{"formula": "cubic ordered Ga0.75Al0.25P", "sg": "P-43m", "case": "hafnium-for-gallium substitution (Hf_Ga), atomically ordered alloy, each species in equilibrium with its pure elemental phase", "xc": "r2SCAN with HSE06 band edges", "remark": "not checked against measurements", "defect formation energy at mid-gap [eV]": 0.55, "stable charge state q at midgap EF [e]": 1}
{"formula": "Ta(CH3O)4(HCHO) + NH3 abstraction channel of the gas-phase Ta(CH3O)5 + NH2 reaction", "xc": "PW6B95-D3(BJ)//ωB97X-D3(BJ)", "remark": "the same calculation in ωB97M-V missed its lab check on transition metals' reaction enthalpies", "heat of reaction ΔH at 298 K [kJ/mol]": -59.8}
{"formula": "amorphous mixed oxide of indium, gallium and zinc in the atomic proportions 1:1:2", "case": "Zn atom (neighbours O at 1.87, 1.90 and 2.05 Å; nearest metal In at 2.78 Å; 2.41 Å from the defect) at an O vacancy holding one H (charge 0; as H on metal; the missing O was bonded to 1 In, 1 Ga and 2 Zn; nearest metals In at 1.6 Å, Zn at 2.3 Å, Zn at 2.4 Å, Ga at 2.4 Å and Ga at 3.5 Å)", "xc": "LAK on r2SCAN geometries", "remark": "a learned potential made the glass; this form is never the stable one in HSE06", "s-projected atomic spin population (PAW sphere) [electrons]": 0.021, "α minus β p-electron population in the atom's PAW sphere [electrons]": 0.039, "d-orbital spin population in the atom's PAW sphere [electrons]": 0.020}
{"formula": "the reaction SiHCl3* → SiCl3* + H* on Si-terminated CoSi2(111) precovered with 1.8 PF3 per nm²", "case": "1.12 nm² cell", "xc": "harmonic transition-state theory on r2SCAN+rVV10//rev-vdW-DF2", "remark": "the same calculation in rev-vdW-DF2 missed its lab check on clean surfaces' barriers; DFT didn't follow the whole path; may be too fast, as any rise to the separated fragments isn't counted", "decadic logarithm of the forward rate coefficient in s⁻¹ at 200 °C": 7.5, "decadic logarithm of the forward rate coefficient in s⁻¹ at 300 °C": 8.3, "decadic logarithm of the forward rate coefficient in s⁻¹ at 400 °C": 8.9, "log10 of the reactive sticking coefficient at 300 °C, neglecting site blocking by the layer": -3.7}
{"formula": "bare Ni(111)", "case": "ordered monolayer of the phosphonic acid C11H26NO3P (R-PO(OH)2 → RPO3H* + ½ H2, R = 11-aminoundecyl), 3.85 molecules per nm², 1 per cell", "xc": "BEEF-vdW on rev-vdW-DF2 geometries", "remark": "this kind of calculation missed its lab check; such changes were mostly too negative", "work function shift ΔΦ on coating [eV]": -1.58}
{"formula": "wurtzite AlN", "sg": "P63mc", "case": "Li on Al's site next to Zn on Al's site, charge -1, spin 1, about Cs symmetry, nucleus: Al with 4 N at 1.87 to 1.91 Å, 1.91 Å from the atom with the most spin", "xc": "DFT-HSE06", "remark": "the isotropic part lacks core polarization", "aluminum-27 A-tensor principal value closest to zero [MHz]": -10.9, "²⁷Al principal hyperfine constant Aii (middle in magnitude) [MHz]": -12.8, "largest-magnitude principal component of A(²⁷Al) [MHz]": -13.0}
{"formula": "bare tungsten (110) substrate", "case": "gain peak (mostly the C-O stretch of O bonded to C and two W) in the infrared difference spectrum (after less before, reacting groups only, field normal to the surface, 20 cm-1 line width) of the step Mo(CO)6 → Mo(CO)5* + CO*, simulation cell of 1.1 nm²", "xc": "r2SCAN+rVV10", "remark": "such values missed their lab check in r2SCAN+rVV10; the product may have lower forms", "harmonic frequency [cm^-1]": 1389}
{"formula": "the aqueous cleavage of the Sc-O bond of ScF2(H2O)-OSc(OH)2(H2O) (a cluster model of Sc2O3) by OH⁻", "case": "3 further explicit waters, etchant at 1 mol/L, hydrolysis", "xc": "ωB97M-V/SMD//B3LYP-D4", "remark": "this method missed its lab check; includes the metal's uptake of water; the metal may hold too few waters; forms with a further bridge, which can be much lower, were left out", "free energy of the activated complex relative to the isolated reactants, Sc-O rupture and H transfer, 25 °C [kJ/mol]": -71.5, "G(product complex) − G(separated reactants) at 25 °C [kJ/mol]": -85.7}
{"formula": "diamond (C)", "case": "substitutional nitrogen dopant complexed with a substitutional tin dopant (N_C–Sn_C), charge 0, spin 1/2, about Cs symmetry, nucleus: C with 4 C at 1.53 to 1.54 Å, 3.72 Å from the atom with the most spin, mean of 2 alike", "xc": "PBEsol on HSE06 geometries", "isotropic ¹³C hyperfine coupling constant [MHz]": 15.0, "b(¹³C) (where A∥ = a + 2b) [MHz]": 1.21, "local spin population from Voronoi analysis [electrons]": 0.011}
{"formula": "orthorhombic (Pca2_1) Hf0.5Zr0.5O2(001) ferroelectric capacitor with Ti-terminated TiN(111) electrodes at zero bias", "case": "8 cation planes thick, ordered alloy, rock-salt TiN strained to fit the film, abrupt single-domain model, polarization counted from cubic fluorite, polarized from bottom to top, with one added O atom between cation planes 7 and 8 from the bottom, one per 79 Å², neutral cell", "xc": "spin-polarized r2SCAN+rVV10 on geometries relaxed without spin", "remark": "not checked against measurements; the added atom left the layer that it was put in; the film became distorted at an interface", "added-O formation energy with O2 at 0 K as reference, no corrections [eV]": -4.93}
{"formula": "Si vacancy near the SiO2/relaxed Si0.75Ge0.25(001) interface", "case": "7.9 Å inside Si0.75Ge0.25 measured from interface 1, 1 Ge + 3 Si first neighbours, Fermi energy at the top of the Si0.75Ge0.25 valence band, μ_Si referenced to Si", "xc": "DFT-HSE06", "remark": "one site in one model; the defect moves or rebonds away from this site; not checked against measurements", "E_form(q = -1) [eV]": 4.36}
{"formula": "layered hexagonal (held flat) AlN with In on 8.33% of the cation sites and La on 8.33% of the cation sites", "case": "stress-free, one quasi-random Al40In4La4N48 cell", "xc": "r2SCAN+rVV10", "remark": "not checked against measurements", "energy relative to the wurtzite phase [meV per formula unit]": 310.8}
{"formula": "vapour-phase ligand metathesis Al(CH3)F2 + Al(CH3)3 → 2 Al(CH3)2F", "xc": "CCSD(T)//ωB97X-D3(BJ)", "remark": "not checked against measurements", "heat of reaction ΔH at 298 K [kJ/mol]": -11.5}
{"formula": "Ge3≡Ge• dangling bond near the GeO2/Ge(001) interface", "case": "0.9 Å into the Ge from interface 1, total charge 0, reaction: Ge-F + H2O → Ge-OH + HF", "xc": "DFT-HSE06", "remark": "one path at one site in one model; an end point may not be fully relaxed; HSE06 and r2SCAN have different tops; not checked against measurements", "energy at the top of the reaction barrier, taking the isolated uncharged passivated site plus H2O in vacuum as zero [eV]": 0.69}
{"formula": "reaction HCHO* → CH2* + O* on Ir(111) precovered with 1.9 hfac per nm²", "case": "1.61 nm² cell, hfac: hexafluoroacetylacetonate", "xc": "r2SCAN+rVV10//rev-vdW-DF2", "remark": "the same calculation in rev-vdW-DF2 missed its lab check on clean surfaces' barriers; any barrier to entering the layer is left out", "ETS − E(gas-phase reactant) [eV]": -0.10}
{"formula": "polar orthorhombic (Pca21) ZrO2 with Ba on 6.25% of the cation sites and compensating vacancies on 3.12% of the O sites", "case": "epitaxially strained to the (111) plane of the polar phase at -2% biaxial strain, in its own lowest-energy orientation, single Zr30Ba2O62 SQS", "xc": "DFT-PBEsol", "remark": "not checked against measurements", "smallest of the three pseudocubic lattice parameters [Å]": 5.017, "middle pseudocubic lattice parameter [Å]": 5.103, "longest pseudocubic axis [Å]": 5.263}
{"formula": "amorphous InGaO_x (In/Ga = 1/1)", "case": "In atom (bonded to 6 O at 2.06 to 2.40 Å), defect-free, melt-quenched sample 8", "xc": "r2SCAN with semicore states", "remark": "such values missed their lab check, which had only other elements; a learned potential made the glass", "¹¹⁵In quadrupole coupling C_Q (eQV_zz/h) [MHz]": -235}
{"formula": "gas-phase ion-pair formation e⁻ + Cr(CO)4(PMe3) → Cr(CO)3(PMe3)⁻ + CO⁺ + e⁻", "xc": "r2SCAN-D4//ωB97X-D3(BJ)", "remark": "not checked against measurements; a ground state's spin is unsure", "thermochemical threshold Eth(0 K) [eV]": 14.60}
{"formula": "a 4-layer stack of GaS in AbbA BaaB AbbA BaaB stacking", "case": "sites lettered from the bottom, anions in capitals", "xc": "r2SCAN+rVV10", "remark": "not checked against measurements", "electrostatic potential offset of layer 2 relative to layer 1 (averaged over each layer's atoms, layers labelled from the bottom) [mV]": 6.9, "charge transfer (CT) in electrons from lower layer 1 to upper layer 2 [×10¹² cm⁻²]": -0.03, "electrostatic potential offset of layer 3 relative to layer 2 (averaged over each layer's atoms, layers labelled from the bottom) [mV]": 0.0, "charge transfer (CT) in electrons from lower layer 2 to upper layer 3 [×10¹² cm⁻²]": 0.00, "electrostatic potential offset of layer 4 relative to layer 3 (averaged over each layer's atoms, layers labelled from the bottom) [mV]": -6.9, "charge transfer (CT) in electrons from lower layer 3 to upper layer 4 [×10¹² cm⁻²]": 0.03}
{"formula": "the reaction Ti(C6H6)2(NH3)* → Ti(C6H6)2* + NH3* on N/Ti-terminated TiN(100)", "xc": "r2SCAN+rVV10//rev-vdW-DF2", "remark": "this method puts whole depositions too far uphill", "ΔrE for separately adsorbed species [eV]": -0.92}
{"formula": "Ti(N(CH3)2)2Cl2 adsorbed on Al-terminated γ-TiAl(110) precovered with 3.7 N(CH3)2 per nm²", "case": "1.37 nm² cell", "xc": "rev-vdW-DF2", "remark": "this method missed its lab check on clean surfaces; it binds differently on the clean surface", "ΔΔE_ads vs. clean surface (positive = weaker binding) [eV]": 1.74}
{"formula": "B-O5Ta2", "sg": "C2/c", "case": "cobalt-for-tantalum substitution (Co_Ta)", "xc": "DFT-r2SCAN", "number of unpaired electrons per defect of charge +5": 3, "number of unpaired electrons per defect of charge 0": 2, "number of unpaired electrons per defect of charge -3": 3, "Co local moment for q = +5 (PAW sphere) [μB]": 1.21, "Co local moment for q = 0 (PAW sphere) [μB]": 1.04, "Co local moment for q = -3 (PAW sphere) [μB]": 2.67}
{"formula": "GaN", "case": "sulfur-for-nitrogen substitution complexed with a zinc-for-gallium substitution (S_N–Zn_Ga), q = 0", "xc": "DFT-r2SCAN", "remark": "such values missed their lab check", "initial-state ΔBE(N 1s) vs. defect-free crystal (single atom at r = 2.4 Å from defect center) [eV]": -0.46, "initial-state chemical shift of the N 1s binding energy with respect to the defect-free host, averaged over 2 atoms located 2.5 Å from the center of the defect [eV]": -0.44}
{"formula": "single Ni impurity atom in H-free SiOC glass with 9% C", "case": "Fermi level at the middle of the band gap", "xc": "DFT-r2SCAN", "remark": "not checked against measurements; the glass is a bond-switching model", "equilibrium charge state [e]": 0.00}